With DFT-PBE, we obtain for LiCdC12 [#191] (remark: doubtful: it relaxed to a cell whose proportions differ from the given one's by over 8%) an energy of formation of -0.1 eV/atom.
With DFT-PBE, we obtain for Ge2SiCN4O2 [#1] a mean electron mass of 0.59 m_e.